Relaxed structures from a DFT study of interstitial C at the perfect screw dislocation in Ge (Fd-3m)

They can include metastable forms and reference structures, such as a clean host or a free molecule. Learned potentials proposed many of the starting structures, and made any amorphous part.

The defect in the dipole's cell (CGe576), relaxed in r2SCAN:
577
Lattice="21.2816 -19.7002 2.0054 20.7081 19.7002 -2.014 0 0 16.0607" pbc="T T T"
Ge 30.179 10.266 -1.022
Ge 27.843 9.501 -0.798
Ge 13.868 6.903 -0.651
Ge 13.872 9.362 -0.716
Ge 25.516 6.258 -0.607
Ge 16.188 10.21 -0.582
Ge 23.176 10.294 -0.58
Ge 25.49 13.593 -0.619
Ge 18.556 6.143 -0.485
Ge 20.869 6.991 -0.482
Ge 20.858 9.45 -0.528
Ge 16.184 12.671 -0.55
Ge 23.168 12.754 -0.525
Ge 18.5 13.512 -0.477
Ge 18.589 3.686 -0.335
Ge 18.473 15.971 -0.344
Ge 20.78 16.825 -0.322
Ge 20.709 19.28 -0.065
Ge 16.453 0.383 -0.016
Ge 40.802 0.406 -0.005
Ge 23.385 0.458 0.015
Ge 30.098 0.616 0.03
Ge 14.196 -0.473 0.059
Ge 5.835 0.47 0.084
Ge 21.104 -2.858 0.3
Ge 25.776 -3.647 0.448
Ge 14.123 -2.935 0.382
Ge 5.713 2.918 0.375
Ge 36.076 3.632 0.369
Ge 33.763 2.767 0.474
Ge 28.075 -2.757 0.615
Ge 8.047 3.665 0.635
Ge 11.833 -6.289 0.743
Ge 11.843 -3.871 0.669
Ge 8.046 6.143 0.743
Ge 31.371 6.999 0.844
Ge 30.461 -6.979 0.905
Ge 31.371 9.453 0.932
Ge 30.464 -9.446 0.973
Ge 10.362 9.41 1.028
Ge 9.478 -6.977 1.073
Ge 10.362 6.944 1.104
Ge 32.772 -6.163 1.235
Ge 29.028 3.909 1.219
Ge 29.022 6.317 1.168
Ge 12.696 10.193 1.243
Ge 32.771 -3.681 1.322
Ge 26.68 10.293 1.268
Ge 26.677 12.761 1.336
Ge 7.067 -2.774 1.434
Ge 12.756 2.797 1.413
Ge 15.052 6.107 1.405
Ge 24.358 7.022 1.44
Ge 17.362 9.406 1.442
Ge 24.351 9.48 1.41
Ge 15.008 13.487 1.445
Ge 26.718 3.083 1.482
Ge 22.042 6.178 1.532
Ge 17.371 6.946 1.494
Ge 19.679 10.249 1.48
Ge 19.668 12.707 1.523
Ge 21.982 13.551 1.509
Ge 4.752 -3.639 1.554
Ge 35.1 -2.93 1.578
Ge 15.073 3.646 1.558
Ge 10.757 -0.567 1.679
Ge 19.766 2.863 1.707
Ge 22.07 3.718 1.674
Ge 21.949 16.007 1.653
Ge 26.831 0.678 1.821
Ge 34.942 -0.482 1.859
Ge 17.552 -0.449 2.049
Ge 2.285 0.438 1.982
Ge 12.975 0.369 1.972
Ge 19.853 0.41 1.999
Ge 37.272 0.376 1.972
Ge 6.975 -0.341 2.114
Ge 24.588 -0.339 2.094
Ge 20.034 -16.839 2.264
Ge 22.341 -15.985 2.292
Ge 22.3 -3.665 2.348
Ge 17.607 -2.905 2.293
Ge 37.244 2.825 2.334
Ge 22.318 -13.527 2.433
Ge 15.298 -3.749 2.39
Ge 24.633 -2.812 2.418
Ge 4.541 3.736 2.389
Ge 15.339 -13.598 2.549
Ge 17.66 -12.757 2.467
Ge 24.633 -12.689 2.516
Ge 17.656 -10.293 2.526
Ge 19.976 -9.448 2.489
Ge 19.976 -6.983 2.453
Ge 15.31 -6.204 2.526
Ge 22.297 -6.134 2.474
Ge 24.633 -10.229 2.557
Ge 10.629 -2.892 2.616
Ge 30.095 0.598 2.584
Ge 32.569 3.656 2.603
Ge 12.997 -9.482 2.725
Ge 26.95 -9.39 2.705
Ge 12.997 -7.035 2.737
Ge 26.957 -6.932 2.651
Ge 29.325 -3.665 2.733
Ge 9.201 3.004 2.77
Ge 32.554 6.119 2.769
Ge 29.291 -6.138 2.853
C 28.275 0.153 2.978
Ge 30.179 10.267 3
Ge 9.104 0.594 3.052
Ge 30.235 2.976 3.103
Ge 33.976 -7.052 3.24
Ge 8.302 -6.128 3.154
Ge 11.551 6.108 3.182
Ge 8.318 -3.654 3.279
Ge 11.554 3.639 3.323
Ge 27.853 7.014 3.251
Ge 13.864 9.397 3.304
Ge 27.848 9.477 3.253
Ge 31.623 -2.896 3.359
Ge 25.526 6.206 3.445
Ge 13.873 6.931 3.37
Ge 16.189 10.217 3.433
Ge 23.172 10.283 3.434
Ge 25.484 13.579 3.384
Ge 25.542 3.746 3.548
Ge 18.546 6.135 3.526
Ge 20.862 6.982 3.53
Ge 20.854 9.441 3.484
Ge 16.179 12.676 3.463
Ge 23.164 12.742 3.487
Ge 18.494 13.52 3.538
Ge 36.275 -3.753 3.581
Ge 3.545 -2.836 3.623
Ge 16.266 2.819 3.625
Ge 38.582 -2.909 3.684
Ge 23.235 2.902 3.706
Ge 18.577 3.675 3.673
Ge 18.468 15.98 3.672
Ge 20.774 16.829 3.696
Ge 38.514 -0.451 3.92
Ge 3.377 -0.393 3.978
Ge 21.022 -0.419 4.03
Ge 16.315 0.373 3.999
Ge 23.308 0.446 4.01
Ge 33.852 0.356 3.981
Ge 40.82 0.402 3.978
Ge 20.688 19.282 3.973
Ge 13.995 -0.489 4.106
Ge 5.636 0.457 4.064
Ge 31.59 -0.56 4.247
Ge 23.517 -16.809 4.272
Ge 18.852 -16.029 4.305
Ge 18.775 -3.728 4.317
Ge 21.083 -2.874 4.304
Ge 14.118 -2.937 4.394
Ge 5.711 2.919 4.392
Ge 36.052 3.637 4.407
Ge 18.828 -13.568 4.454
Ge 25.805 -13.508 4.527
Ge 21.145 -12.725 4.451
Ge 21.138 -10.264 4.5
Ge 16.484 -9.484 4.55
Ge 16.481 -7.025 4.52
Ge 23.452 -6.967 4.511
Ge 18.797 -6.186 4.451
Ge 25.781 -3.681 4.508
Ge 27.909 -0.739 4.53
Ge 33.728 2.795 4.534
Ge 14.171 -12.779 4.607
Ge 23.459 -9.429 4.551
Ge 25.778 -6.149 4.628
Ge 11.784 -3.686 4.646
Ge 28.128 -12.697 4.707
Ge 14.17 -10.325 4.682
Ge 28.13 -10.241 4.728
Ge 11.785 -6.165 4.745
Ge 7.991 3.853 4.692
Ge 28.199 -3.103 4.79
Ge 8.002 6.272 4.776
Ge 30.468 -7.006 4.931
Ge 31.348 6.929 4.85
Ge 31.351 9.402 4.941
Ge 30.461 -9.465 4.987
Ge 10.368 9.414 5.05
Ge 9.469 -6.967 5.101
Ge 10.358 6.956 5.114
Ge 32.821 -6.304 5.24
Ge 29.035 6.091 5.193
Ge 32.834 -3.883 5.299
Ge 29.044 3.586 5.258
Ge 12.696 10.202 5.291
Ge 26.661 10.313 5.279
Ge 7.076 -2.817 5.415
Ge 15.05 6.091 5.417
Ge 24.344 9.476 5.426
Ge 26.659 12.77 5.354
Ge 12.766 2.758 5.46
Ge 26.702 2.851 5.548
Ge 22.033 6.177 5.547
Ge 17.369 6.939 5.51
Ge 24.347 7.016 5.456
Ge 17.362 9.402 5.455
Ge 19.68 10.247 5.492
Ge 19.671 12.708 5.533
Ge 15.015 13.486 5.469
Ge 21.988 13.554 5.519
Ge 4.756 -3.661 5.555
Ge 35.104 -2.938 5.592
Ge 15.082 3.623 5.577
Ge 9.073 0.546 5.693
Ge 19.751 2.861 5.718
Ge 22.056 3.718 5.69
Ge 21.959 16.014 5.663
Ge 35.125 -0.472 5.884
Ge 17.542 -0.456 6.011
Ge 6.856 -0.39 5.978
Ge 2.283 0.436 6.047
Ge 19.826 0.405 5.982
Ge 37.398 0.374 5.98
Ge 24.325 -0.435 6.114
Ge 12.857 0.324 6.134
Ge 26.583 0.423 6.107
Ge 20.037 -16.845 6.272
Ge 22.344 -15.999 6.302
Ge 17.593 -2.911 6.297
Ge 37.266 2.819 6.339
Ge 22.32 -13.541 6.446
Ge 15.287 -3.762 6.408
Ge 22.235 -3.712 6.353
Ge 24.546 -2.873 6.432
Ge 4.537 3.733 6.402
Ge 17.65 -12.761 6.487
Ge 24.636 -12.705 6.533
Ge 17.645 -10.301 6.544
Ge 19.963 -9.463 6.508
Ge 19.951 -7.005 6.472
Ge 15.301 -6.221 6.532
Ge 22.266 -6.168 6.492
Ge 15.33 -13.601 6.58
Ge 24.627 -10.249 6.575
Ge 9.203 2.868 6.638
Ge 12.975 -9.503 6.709
Ge 26.955 -9.452 6.72
Ge 12.978 -7.041 6.701
Ge 26.951 -6.994 6.678
Ge 32.494 3.629 6.673
Ge 10.631 -3.021 6.779
Ge 32.516 6.105 6.803
Ge 29.298 -6.267 6.924
Ge 29.338 -3.836 6.88
Ge 31.668 -0.626 6.931
Ge 30.171 10.244 7.006
Ge 10.729 -0.613 7.067
Ge 8.28 -6.126 7.179
Ge 31.656 -3.043 7.243
Ge 11.531 6.101 7.193
Ge 27.837 7.002 7.204
Ge 27.839 9.461 7.227
Ge 33.981 -7.043 7.307
Ge 8.278 -3.657 7.327
Ge 30.179 2.856 7.325
Ge 11.515 3.628 7.309
Ge 13.874 9.357 7.315
Ge 25.522 6.174 7.44
Ge 13.869 6.899 7.38
Ge 16.189 10.207 7.449
Ge 23.173 10.293 7.448
Ge 25.487 13.595 7.409
Ge 18.553 6.142 7.544
Ge 20.865 6.99 7.547
Ge 20.855 9.449 7.501
Ge 16.187 12.668 7.479
Ge 23.165 12.754 7.504
Ge 36.279 -3.757 7.593
Ge 3.566 -2.839 7.627
Ge 25.537 3.708 7.561
Ge 18.501 13.512 7.552
Ge 38.581 -2.908 7.708
Ge 16.281 2.826 7.652
Ge 23.217 2.89 7.717
Ge 18.585 3.683 7.694
Ge 18.476 15.971 7.684
Ge 20.781 16.828 7.705
Ge 33.815 0.312 7.858
Ge 38.514 -0.454 7.972
Ge 3.516 -0.391 7.999
Ge 16.45 0.38 8.008
Ge 40.8 0.407 8.012
Ge 20.709 19.282 7.956
Ge 14.193 -0.476 8.085
Ge 20.913 -0.429 8.063
Ge 27.814 -0.419 8.113
Ge 23.182 0.441 8.052
Ge 5.836 0.469 8.114
Ge 23.51 -16.808 8.297
Ge 18.864 -16.025 8.316
Ge 18.751 -3.733 8.332
Ge 21.055 -2.883 8.32
Ge 30.031 0.544 8.306
Ge 14.119 -2.94 8.41
Ge 5.713 2.916 8.406
Ge 36.063 3.621 8.407
Ge 18.833 -13.568 8.466
Ge 21.148 -12.726 8.462
Ge 21.138 -10.268 8.514
Ge 16.461 -7.034 8.539
Ge 23.446 -6.973 8.523
Ge 18.776 -6.192 8.467
Ge 25.743 -3.688 8.496
Ge 33.746 2.752 8.52
Ge 25.807 -13.511 8.553
Ge 14.141 -12.78 8.628
Ge 16.468 -9.494 8.567
Ge 23.456 -9.431 8.565
Ge 25.768 -6.148 8.631
Ge 14.141 -10.311 8.697
Ge 11.839 -3.879 8.698
Ge 28.062 -2.85 8.666
Ge 8.048 3.661 8.668
Ge 28.122 -12.683 8.778
Ge 28.128 -10.233 8.783
Ge 11.827 -6.299 8.773
Ge 8.048 6.138 8.779
Ge 31.346 6.969 8.881
Ge 30.475 -9.493 9.029
Ge 30.488 -7.043 8.98
Ge 31.356 9.43 8.964
Ge 9.473 -6.993 9.102
Ge 10.366 6.93 9.147
Ge 10.37 9.391 9.08
Ge 28.992 6.272 9.209
Ge 32.791 -6.191 9.271
Ge 28.978 3.85 9.272
Ge 12.702 10.183 9.28
Ge 26.677 10.29 9.285
Ge 32.802 -3.711 9.363
Ge 12.757 2.794 9.446
Ge 15.053 6.105 9.438
Ge 24.35 9.472 9.431
Ge 26.675 12.759 9.358
Ge 7.066 -2.774 9.464
Ge 17.372 6.945 9.526
Ge 24.356 7.011 9.457
Ge 17.362 9.405 9.473
Ge 19.678 10.249 9.51
Ge 15.017 13.482 9.479
Ge 21.979 13.556 9.535
Ge 4.75 -3.638 9.583
Ge 35.123 -2.94 9.614
Ge 26.7 2.912 9.589
Ge 15.075 3.644 9.592
Ge 22.037 6.176 9.562
Ge 19.667 12.708 9.554
Ge 10.761 -0.568 9.71
Ge 19.755 2.86 9.74
Ge 22.06 3.717 9.709
Ge 21.947 16.012 9.682
Ge 34.994 -0.487 9.874
Ge 2.286 0.441 10.008
Ge 12.98 0.367 10.005
Ge 37.308 0.376 9.99
Ge 26.615 0.454 10.001
Ge 17.514 -0.455 10.094
Ge 24.358 -0.402 10.074
Ge 6.974 -0.342 10.144
Ge 19.8 0.408 10.057
Ge 20.035 -16.839 10.29
Ge 22.342 -15.986 10.321
Ge 17.594 -2.912 10.326
Ge 15.288 -3.757 10.422
Ge 22.231 -3.704 10.365
Ge 24.535 -2.849 10.425
Ge 37.256 2.825 10.361
Ge 4.543 3.739 10.419
Ge 22.317 -13.528 10.463
Ge 17.651 -12.768 10.498
Ge 24.633 -12.69 10.548
Ge 19.962 -9.464 10.52
Ge 19.952 -7.004 10.483
Ge 22.267 -6.161 10.502
Ge 15.329 -13.61 10.582
Ge 17.644 -10.306 10.557
Ge 24.633 -10.231 10.589
Ge 15.3 -6.214 10.558
Ge 10.631 -2.894 10.646
Ge 26.951 -9.392 10.739
Ge 26.958 -6.935 10.686
Ge 32.548 3.646 10.653
Ge 12.983 -9.498 10.756
Ge 12.987 -7.048 10.768
Ge 29.316 -3.669 10.783
Ge 9.203 3.001 10.803
Ge 32.544 6.116 10.807
Ge 29.297 -6.144 10.886
Ge 30.099 0.595 10.944
Ge 30.177 10.272 11.029
Ge 9.105 0.591 11.083
Ge 8.301 -6.13 11.181
Ge 30.196 3.011 11.192
Ge 11.555 6.1 11.221
Ge 33.99 -7.063 11.278
Ge 8.319 -3.656 11.307
Ge 27.837 7.041 11.272
Ge 13.868 9.395 11.34
Ge 27.842 9.495 11.274
Ge 31.64 -2.912 11.375
Ge 11.556 3.632 11.36
Ge 13.876 6.929 11.405
Ge 25.485 13.581 11.409
Ge 25.518 6.216 11.464
Ge 20.854 9.443 11.514
Ge 16.192 10.216 11.467
Ge 23.169 10.291 11.452
Ge 16.182 12.675 11.499
Ge 23.163 12.748 11.51
Ge 36.289 -3.759 11.618
Ge 25.529 3.759 11.581
Ge 18.547 6.135 11.559
Ge 20.862 6.983 11.56
Ge 18.495 13.521 11.571
Ge 38.593 -2.909 11.716
Ge 3.544 -2.834 11.652
Ge 16.267 2.819 11.661
Ge 23.23 2.9 11.736
Ge 18.578 3.675 11.71
Ge 18.47 15.981 11.708
Ge 20.775 16.83 11.73
Ge 38.539 -0.451 11.946
Ge 27.983 -0.343 11.91
Ge 3.374 -0.391 12.007
Ge 33.989 0.379 11.999
Ge 40.837 0.405 12.006
Ge 20.688 19.283 12.01
Ge 13.994 -0.489 12.149
Ge 20.996 -0.418 12.078
Ge 16.312 0.374 12.053
Ge 23.272 0.447 12.059
Ge 5.634 0.458 12.094
Ge 23.519 -16.807 12.301
Ge 18.861 -16.025 12.334
Ge 21.071 -2.873 12.339
Ge 31.785 -0.582 12.263
Ge 18.767 -3.729 12.352
Ge 14.121 -2.937 12.43
Ge 5.711 2.92 12.422
Ge 36.075 3.652 12.433
Ge 18.832 -13.565 12.483
Ge 21.149 -12.719 12.481
Ge 21.141 -10.258 12.53
Ge 23.457 -6.954 12.535
Ge 18.792 -6.187 12.483
Ge 25.752 -3.639 12.493
Ge 25.807 -13.505 12.558
Ge 14.165 -12.784 12.639
Ge 16.48 -9.486 12.58
Ge 23.461 -9.417 12.58
Ge 16.477 -7.027 12.553
Ge 25.777 -6.109 12.643
Ge 28.069 -2.774 12.625
Ge 33.759 2.808 12.559
Ge 28.129 -12.693 12.739
Ge 14.165 -10.328 12.713
Ge 11.786 -3.685 12.678
Ge 7.991 3.855 12.722
Ge 28.131 -10.236 12.761
Ge 11.785 -6.163 12.776
Ge 8.002 6.274 12.806
Ge 31.362 6.968 12.883
Ge 30.46 -9.452 13.021
Ge 30.468 -6.988 12.962
Ge 31.361 9.432 12.972
Ge 9.469 -6.963 13.129
Ge 10.358 6.961 13.145
Ge 10.366 9.422 13.078
Ge 29.037 6.193 13.223
Ge 32.825 -6.301 13.267
Ge 32.834 -3.881 13.336
Ge 29.034 3.729 13.294
Ge 12.694 10.21 13.322
Ge 26.66 10.328 13.306
Ge 7.077 -2.815 13.444
Ge 24.34 9.499 13.445
Ge 26.659 12.78 13.381
Ge 12.768 2.756 13.494
Ge 15.053 6.091 13.451
Ge 17.371 6.94 13.543
Ge 24.339 7.049 13.467
Ge 17.364 9.403 13.488
Ge 19.683 10.248 13.523
Ge 15.012 13.489 13.502
Ge 21.991 13.553 13.549
Ge 4.757 -3.659 13.582
Ge 35.111 -2.936 13.62
Ge 26.711 2.958 13.585
Ge 15.083 3.624 13.611
Ge 22.036 6.182 13.577
Ge 19.673 12.708 13.565
Ge 9.072 0.547 13.724
Ge 22.063 3.721 13.722
Ge 21.961 16.014 13.695
Ge 19.761 2.863 13.754
Ge 35.196 -0.47 13.923
Ge 26.821 0.511 13.881
Ge 6.854 -0.389 14.008
Ge 19.856 0.41 14.048
Ge 37.451 0.381 14.015
Ge 17.564 -0.449 14.063
Ge 24.519 -0.37 14.062
Ge 2.283 0.437 14.081
Ge 12.854 0.325 14.173
Ge 20.046 -16.841 14.301
Ge 22.351 -15.992 14.332
Ge 17.605 -2.904 14.339
Ge 15.297 -3.753 14.444
Ge 22.263 -3.679 14.382
Ge 24.574 -2.819 14.442
Ge 37.282 2.825 14.367
Ge 4.538 3.738 14.432
Ge 22.327 -13.532 14.476
Ge 17.662 -12.749 14.516
Ge 19.973 -9.447 14.538
Ge 19.968 -6.987 14.501
Ge 22.285 -6.14 14.518
Ge 15.344 -13.587 14.609
Ge 24.642 -12.691 14.562
Ge 17.655 -10.288 14.573
Ge 24.635 -10.231 14.603
Ge 15.309 -6.211 14.565
Ge 12.985 -9.486 14.739
Ge 26.961 -9.418 14.744
Ge 12.986 -7.027 14.732
Ge 26.956 -6.951 14.689
Ge 9.202 2.87 14.667
Ge 32.528 3.664 14.685
Ge 29.267 -3.649 14.772
Ge 10.632 -3.018 14.81
Ge 32.539 6.135 14.826
Ge 29.276 -6.127 14.893
Ge 31.748 -0.612 14.852
Ge 10.726 -0.611 15.101
Ge 8.281 -6.12 15.207
Ge 31.624 -3.008 15.249
Ge 11.53 6.104 15.22
Ge 27.841 7.057 15.243
Ge 33.974 -7.033 15.341
Ge 30.203 2.948 15.287
Ge 11.513 3.631 15.338
Ge 8.28 -3.653 15.356
Ge 36.274 -3.753 15.628
Ge 25.521 3.821 15.562
Ge 38.578 -2.906 15.743
Ge 3.568 -2.84 15.658
Ge 16.285 2.828 15.684
Ge 23.247 2.909 15.745
Ge 33.847 0.328 15.86
Ge 38.516 -0.453 16.024
Ge 3.516 -0.392 16.032
Ge 27.873 -0.346 15.956
Ge 21.059 -0.401 16.092
Ge 23.511 -16.806 16.328
Ge 18.876 -16.016 16.345
Ge 18.788 -3.711 16.369
Ge 18.843 -13.558 16.495
Ge 21.156 -12.715 16.492
Ge 21.149 -10.255 16.543
Ge 18.798 -6.172 16.498
Ge 25.809 -13.504 16.582
Ge 16.483 -9.476 16.596
Ge 23.466 -9.413 16.594
Ge 16.48 -7.017 16.57
Ge 23.464 -6.95 16.551
Ge 14.16 -12.757 16.655
Ge 14.156 -10.291 16.725
Ge 25.785 -6.115 16.654
Ge 28.123 -12.671 16.805
Ge 28.127 -10.217 16.805
